First-principles data

According to r²SCAN+rVV10, a 2D slab of GeSb₂Te₄ (space group R3m, No. 160) (1 layer) has a cleavage energy of 0.33 J m-2.
According to DFT (PBE), Al₂SbP (space group Cm, No. 8) has a static dielectric constant κ of 12.4.
According to hybrid DFT (HSE06), SiSn (space group Pmma, No. 51) has a theoretical direct gap E_g,dir of 0.218 eV.
At the DFT (LDA) level, InGa₂Al₂P₅ (space group Imm2, No. 44) shows a lattice parameter a of 3.887 Å, a unit cell dimension b of 3.891 Å, a unit cell dimension c of 27.53 Å, a density of 3.694 g/cm³, a mean nearest-neighbour (NN) spacing of 2.367 Å and a min. internuclear distance of 2.346 Å.
At the PW91 level, Nb₄Zn₂AgAl₆Si₃ (space group Pmm2, No. 25) (remark: doubtful: it includes the strain energy of another functional's geometry) shows an energy of mixing ΔE_mix (reference states: Nb₄Zn₃Al₆Si₃ and Nb₄Ag₃Al₆Si₃, both in space group Pmm2) of 23.35 meV/atom.
According to optB86b-vdW, TiGe₂(0 1 0) surface (space group Immm, No. 71) (3.5 Å film) (remark: doubtful: it includes the strain energy of another functional's geometry) has a surface energy per unit area of 1.22 J m-2.
At the DFT (PBEsol) level, HfZrSiGeO₈ (space group I-4, No. 82) (remark: doubtful: it includes the strain energy of another functional's geometry) shows an energy of mixing ΔE_mix (reference states: HfZrGe₂O₈ and HfZrSi₂O₈, both in space group I-4) of 4.925 meV/atom.
According to DFT (PBE), In₂CO (space group P3m1, No. 156) has a C33 of 120.8 GPa and a C44 of 37.75 GPa.
According to DFT (r2SCAN), TiVCo₂Si₂ (space group Pmn2₁, No. 31) has an average DOS within approximately ±0.4 eV of the Fermi level of 0.729 states/eV per atom.
According to MACE-MPA-0 (machine-learned potential), Al₂B₄PN₅ (space group C222, No. 21) has an aggregate compressional wave velocity V_P of 10.76 km/s, a speed of sound (shear waves, polycrystal) of 6.053 km/s and a θ_D from the mean sound velocity of 982.5 K.
At the DFT (PBE) level, a (0 0 1) slab of clausthalite (PbSe) (9.4 Å film) shows a surface energy per unit area of 0.22 J m-2.
According to DFT (r2SCAN), CsCNS(1 0 0) surface (space group Pnma, No. 62) (12.3 Å film) has an EA of 0.91 eV.
At the DFT (PBE) level, a (010)-oriented film of Ti₂GaSi (about 10 Å thick (on the ordered crystal's own axes), with Ge for the outermost Ga) shows an average DOS within approximately ±0.2 eV of the Fermi level of 0.763 states/eV per atom, a degree of spin polarisation around E_F of -9.15 % and a maximum spin magnetic moment on a single atom of 0.534 μB.
According to DFT (PBEsol), MgZn(1 0 0) surface (space group Pmmn, No. 59) (7.8 Å film) has an electron work function of 2.85 eV.
At the DFT (PBEsol) level, a neutral In vacancy in InScO3 (space group R32) (40-atom cell) shows an average outward movement of the atoms coordinating the defect site of 0.207 Å and a largest displacement magnitude among host-lattice atoms of 0.268 Å.
At the DFT (PBEsol) level, a substitutional Ce impurity at the Si site (Ce_Si) (site 1 of 4) in GeSi₂N₄ (space group Pm, No. 6) (1 in 12) shows a lattice parameter a of 7.836 Å, a unit cell dimension b of 3.018 Å, a unit cell dimension c of 7.800 Å, an average nearest-neighbor distance at the 4-coordinate dopant site of 2.150 Å and a ΔV/V (per-atom volumes) of 3.949 %.